Computed values

r2SCAN+rVV10 gives VN (100)/RbErS2 (10-14), coincidence cell 2 a shortest interatomic distance across the interface of 2.29 Å and an interfacial dipole shift of 0.675 eV. r2SCAN+rVV10 with HSE06 band edges predicts that the B (01-12)/LiZnN (100) heterojunction, coincidence cell 3 has a valence band offset E_v(B) − E_v(LiZnN) of 0.591 eV and a conduction band offset E_c(B) − E_c(LiZnN) of 0.745 eV.